Computed values

Formula  Space group  Case  Functional  Remark  Result
the gas-phase dissociative ionization e⁻ + TiCpBr3 → TiBr3 + Cp⁺ + 2 e⁻  -  -  B2GP-PLYP-D3(BJ)//ωB97X-D3(BJ)  not checked against measurements  thermochemical threshold E_th(0 K) 11.84 eV
Si dangling bond back-bonded to three O atoms near the interface of SiO2 on Si0.75Ge0.25(110) strained to Si  -  4.3 Å into the amorphous SiO2 from interface 2, total charge 0, reaction: Si• + NH3 → Si-NH2 + H  LC-ωPBE  one path at one site in one model; the bonds that change differ from those named; an end point may not be fully relaxed; the products have a lower arrangement; not checked against measurements  final-state energy relative to the isolated neutral dangling bond and gas-phase NH3 -0.03 eV
reaction H2O + SiH(GeH3)2(SiH3) → Si(OH)(GeH3)2(SiH3) + H2 in aqueous solution  -  un-ionized molecules at 1 M in pure water, without explicit solvation  DLPNO-CCSD(T)/CBS//B3LYP-D4 plus ωB97M-V/SMD solvation  checked against only a few measurements  Gibbs free energy change for the reaction at 25 °C -35.7 kJ mol⁻¹
amorphous In-Zn oxide (In:Zn = 1:5)  -  Zn atom (with a share of the trapped electrons; neighbours O at 1.91, 1.98 and 2.00 Å; nearest metal Zn at 2.46 Å; 4.1 Å from the defect) at interstitial H (charge -1; as a hydroxyl; nearest metals Zn at 2.4 Å, Zn at 2.5 Å, Zn at 2.5 Å, Zn at 2.5 Å and Zn at 2.6 Å)  HSE06 on r2SCAN geometries  such values missed their lab check; a learned potential made the glass; it may ionize in a larger cell; metals trap two of the electrons, and in HSE06 such forms are almost never as stable as charge +1; the sign means little, as η is near 1  ⁶⁷Zn NMR quadrupolar coupling parameter C_Q -15.5 MHz; quadrupolar asymmetry 0.85
Sc-substituted wurtzite GaN (50% of all cation sites) with neighboring c-plane cation layers filled one by one  -  relaxed lattice, Ga24Sc24N48 simulation cell  r2SCAN+rVV10  not checked against measurements  static dielectric constant in the c-plane, strain-clamped 11.40; low-frequency dielectric constant for E ∥ c, clamped cell 12.40
the gas-phase dissociative electron attachment e⁻ + CF2ClBr → CF2Cl⁻ + Br  -  -  r2SCAN-D4//ωB97X-D3(BJ)  not checked against measurements  thermochemical threshold E_th(0 K) 0.78 eV
CoSi2  Fm-3m, No. 225  free-standing 1.23 nm thick (111) film, 12 atomic layers, Si termination top and bottom, bulk-truncated d_12(Si–Co) = 0.77 Å, ordered F adatoms (8.2 nm⁻²) on the top face only  RPBE on rescaled r2SCAN geometries  this method missed its lab check on elements' work functions  work function Φ averaged over both faces 5.82 eV
Al–ligand bond scission in adsorbed Al(CH3CH(CH2)CH3)3Cl yielding surface-bound Al(CH3CH(CH2)CH3)2Cl and CH3CH(CH2)CH3 fragments on Al/Sc-terminated Al3Sc(111)  -  -  harmonic transition-state theory on r2SCAN+rVV10//rev-vdW-DF2  the same calculation in rev-vdW-DF2 missed its lab check on barriers  log10 of the forward rate constant in s⁻¹ at 200 °C 4.9; log10 of the forward rate constant in s⁻¹ at 300 °C 6.3; log10 of the forward rate constant in s⁻¹ at 400 °C 7.3; log10 of the reverse rate constant in s⁻¹ at 300 °C, per site at unit coverages -1.2
isolated neutral Ne–Tc diatomic system  -  lowest unrestricted SCF solution located  scalar-relativistic Hartree-Fock  unlike r2SCAN's  number of unpaired electrons (n_α − n_β) at r = 0.6 Å 3; number of unpaired electrons (n_α − n_β) at r = 0.7 Å 3; number of unpaired electrons (n_α − n_β) at r = 1.1 Å 3; number of unpaired electrons (n_α − n_β) at r = 1.5 Å 5; number of unpaired electrons (n_α − n_β) at r = 1.6 Å 5
attack of H3PO4(aq) that breaks the Si–N bond of Si(NH2)2F-NHSiH3 (a cluster representing silicon nitride)  -  2 additional explicit water molecules, 1 M etchant, associative mechanism  B3LYP-D4/C-PCM  this method missed its lab check; probably overstates the barrier, as another protonated group would leave first; ωB97M-V's Si-N barriers are far below those from measured etch rates  Gibbs free energy increase at 25 °C between the two points that define the ωB97M-V barrier 24.2 kJ mol⁻¹
initially bare wurtzite ZnO(10-10), after adsorbing 6.0 HF per nm²  -  1.34 nm² cell  r2SCAN+rVV10  a rebuilt layer, which a real surface needn't reach; from a provisional projection  initial mean ICOHP of intact O–Zn backbonds, surface O later bonded to 1 added H -2.56 eV; avg. ICOHP (O–Zn back bonds, intact), after modification, surface O bound to 1 added H -1.76 eV
SiO2(101) (α-cristobalite, 4.9 single silanols/nm²)  -  band of the O-H stretch of OH bonded to Hf and Si (one mode per cell) at the reacting site after the step O-HfCl3* + H2O → O-HfCl2(OH)* + HCl (earlier: HfCl4 binds at O-H and loses Cl as HCl), 1.6 nm² per periodic cell  PBEsol  not checked against measurements; the product may have lower forms  IR intensity per cell with the field normal to the surface 8.9 km/mol
clean 2×1-reconstructed Si(001) surface with one Sn atom at the nearest like surface site to which the reaction site is not bonded  -  reaction SiH2Cl2(g) → SiHCl2* + H* (dissociative adsorption) at the two atoms of one dimer (bare Si and bare Si), in-plane supercell area 2.36 nm²  r2SCAN+rVV10  not checked against measurements  energy of adsorption before reaction, with negative values for bound states -0.53 eV; E_rxn (product vs. separated reactants) -2.34 eV
AlMo3  Pm-3n, No. 223  (110) facet, outer planes as cut: Mo2/Mo2/Al2/Mo2 at depths of 0.0/0.9/1.8/2.6 Å  RPBE//rev-vdW-DF2  not checked against measurements  workfunction 4.21 eV
amorphous phase of In-Ga-Zn-O with 2:1:1 cation stoichiometry  -  O atom (of a hydroxyl; neighbours In at 2.15 Å (which has 5 O), In at 2.25 Å (5 O), In at 2.35 Å (4 O); H at 0.981 Å; 0.98 Å from the defect) at interstitial H (charge -1; as a hydroxyl; nearest metals In at 2.5 Å, In at 2.7 Å, Zn at 2.7 Å, In at 2.8 Å and Ga at 3.0 Å)  LAK ΔSCF on r2SCAN geometries  a learned potential made the glass; metals trap two of the electrons, and in HSE06 such forms are almost never as stable as charge +1; includes a lasting rearrangement of the glass; without the cell's charged background, about 0.2 eV higher per unit of positive charge  ΔE_B(O 1s) with respect to the pristine-film O average 1.82 eV
ligand redistribution TaCl5(g) + SiH2I2(g) → TaCl4I(g) + SiH2ClI(g)  -  -  transition-state theory with Eckart tunneling on r2SCAN-D4//ωB97X-D3(BJ)  not checked against measurements  log10 k at 100 °C (high-pressure limit, k in cm³ molecule⁻¹ s⁻¹) -25.7; log10 k at 200 °C (high-pressure limit, k in cm³ molecule⁻¹ s⁻¹) -23.5; log10 k at 300 °C (high-pressure limit, k in cm³ molecule⁻¹ s⁻¹) -22.0; log10 k at 400 °C (high-pressure limit, k in cm³ molecule⁻¹ s⁻¹) -21.0